{"formula": "isolated neutral Sc–Kr diatomic system", "case": "lowest electronic state found, spin-unrestricted", "xc": "scalar-relativistic r2SCAN", "⟨S²⟩(R = 0.25 Å)": 0.75, "⟨S²⟩(R = 0.3 Å)": 0.79, "⟨S²⟩(R = 0.35 Å)": 0.77, "⟨S²⟩(R = 0.4 Å)": 0.75, "⟨S²⟩(R = 0.45 Å)": 0.75, "⟨S²⟩(R = 0.5 Å)": 0.75}
{"formula": "an isolated pair of neutral Sc and Ag atoms", "case": "lowest electronic state found, spin-unrestricted", "xc": "scalar-relativistic r2SCAN", "⟨S²⟩(R = 1.2 Å)": 2.02, "⟨S²⟩(R = 1.3 Å)": 2.02, "⟨S²⟩(R = 1.4 Å)": 2.02, "⟨S²⟩(R = 1.5 Å)": 2.01, "⟨S²⟩(R = 1.6 Å)": 2.01, "⟨S²⟩(R = 1.8 Å)": 2.01}